Calculated properties

At the r2SCAN+U level, potassium cerium plutonium oxide (K4CePu3O12) [C2/m, No. 12] shows a magnetization M of 0.00 μB per atom.
At the r²SCAN level, lithium lead ruthenium fluoride (Li2PbRuF8) [C2/m, No. 12] shows a magnetization M of 0.00 μB per atom.
According to r2SCAN+U, LiV(HPO4)2 [P21212] has a magnetization M of 0.14 μB per atom.
According to r²SCAN, cobalt titanium selenide (CoTi2Se4) [C2/m, No. 12] has a magnetization M of 0.00 μB per atom.
At the r2SCAN+U level, Rb2KVF6 [P-1] shows a magnetization M of 0.20 μB per atom.
At the r2SCAN+U level, chromium(III) sulfate [P21/c, No. 14] shows a magnetization M of 0.00 μB per atom.
According to r²SCAN, Ac2CuAlO6 [P4/mmm] has a magnetization M of 0.00 μB per atom.
According to r²SCAN, La4MgZn5 intermetallic [P4/mmm, No. 123] has a magnetization M of 0.01 μB per atom.
At the r2SCAN+U+rVV10 level, V3SBr6Cl [Cm, No. 8] shows a magnetization M of 0.55 μB per atom.
According to r²SCAN, Sc12Co6Al intermetallic [Im-3, No. 204] has a magnetization M of 0.05 μB per atom.
According to r2SCAN+U, Ni2Co3Te3O16 [Cm, No. 8] has a magnetization M of 0.21 μB per atom.
According to r²SCAN, Ti5NbCo6 intermetallic [Immm, No. 71] has a magnetization M of 0.55 μB per atom.
At the r²SCAN level, Sc2Cr2Co15 intermetallic [R-3m, No. 166] shows a magnetization M of 1.27 μB per atom.
According to r²SCAN, CoGaIO6 [P-31c, No. 163] has a magnetization M of 0.00 μB per atom.
At the r²SCAN level, ScHf2Ti3 intermetallic [P-62m, No. 189] shows a magnetization M of 0.00 μB per atom.
According to r²SCAN, Cu3(AsO4)2 [P-1] has a magnetization M of 0.00 μB per atom.
At the r²SCAN level, BaLa2ScO5 [Immm] shows a magnetization M of 0.09 μB per atom.
According to r2SCAN+U, CuS2O7 [P-1, No. 2] has a magnetization M of 0.00 μB per atom.
According to r²SCAN, lanthanum zirconium oxide (La6ZrO12) [R-3, No. 148] has a magnetization M of 0.11 μB per atom.
At the r²SCAN level, lanthanum iron gallium germanide (La2FeGa2Ge4) [I4/mmm, No. 139] shows a magnetization M of 0.00 μB per atom.
At the r²SCAN level, V2CoPtH [P4/mmm] shows a magnetization M of 0.01 μB per atom.
According to r2SCAN+U, LiSrTiF6 [Cc] has a magnetization M of 0.11 μB per atom.
At the r²SCAN level, AlCr4Se8 [F-43m] shows a magnetization M of 0.85 μB per atom.
According to r²SCAN, GdYbCd2 [Fm-3m] has a magnetization M of 0.00 μB per atom.